## gaseous CoEt(CO)4⁻, doublet, rearranged, anion of: tetracarbonyl(ethyl)cobalt
ωB97X-D3(BJ) results
distance between the closest pair of cobalt and carbon atoms: 1.765 angstrom